At the r²SCAN level, the (112) stannite Cu$_2$CoSnSe$_4$ surface (0.5 Se (out of 3 Se) termination above Cu$_2$CoSn, from the bulk band edges) shows a valence band maximum below the vacuum level of 4.85 eV.
According to r²SCAN with HSE06 band edges, a v$_{\mathrm{Hg}}$ center in SrHg$_2$O$_2$Cl$_2$ in P2$_1$/c, #14 (defect on 4e at 0.4, 0.67, 0.37, at the chemical potentials of the phases the host would decompose to) has a ΔE$_f$(q = +2) with the Fermi energy at the VBM of 1.18 eV, a ΔE$_f$(q = +1) with the Fermi energy at the VBM of 2.01 eV, a ΔE$_f$(q = -1) with the Fermi energy at the VBM of 4.18 eV and a ΔE$_f$(q = -2) with the Fermi energy at the VBM of 6.08 eV.
At the r²SCAN level, a neutral O vacancy in Rb2Cu(H2P2O7)2·2H2O in P-1 (site 2i at 0.06 0.21 0.74, O-rich) shows an E$_{form}$ of 3.27 eV.
At the r²SCAN+rVV10 level, HfGe$_2$F$_8$ in C2/m, #12 shows a calculated electronic band gap of a single layer of 5.67 eV, a calculated smallest direct gap of the isolated layer of 5.85 eV and a calculated monolayer band gap with spin-orbit coupling of 5.63 eV.